Calculated properties

formula; symmetry; case; method; remark; ΔH_f [eV per atom]
Na2InCrO4; C2/m; -; r2SCAN meta-GGA; doubtful: it includes the strain energy of another functional's geometry; -2.06
MnNiP; Pnma; -; GGA-PBEsol; doubtful: it includes the strain energy of another functional's geometry; -0.61
GaAl3O6; R-3; R-3 configuration, 50% heteroatomic pairs; GGA-PBEsol; -; -2.84
Pd3Co3GeSi2; P-6; -; r²SCAN+rVV10; doubtful: it includes the strain energy of another functional's geometry; -0.40